Simulation summary

Compound	Case	Functional	Remark	²⁹Si Fermi contact term [MHz]	Anisotropic part b of the silicon-29 hyperfine interaction (where A∥ = a + 2b) [MHz]
diamond cubic Si	pair made of C at a substitutional site and the C interstitial (C_Si–C_i), charge 0, spin 1, about D2d symmetry, nucleus: Si with 4 Si at 2.35 Å, 3.43 Å from the atom with the most spin, mean of 8 alike	DD-PBE0 on HSE06 geometries	the isotropic part lacks core polarization	-16.8	-2.30